Computed values

We ran PBEsol, harmonic on L12 YAl3 (Pm-3m) (element: Al) and found that its DFT-PBEsol per-axis ⟨u²⟩^(1/2) of Al at T = 298 K is 0.089 angstrom.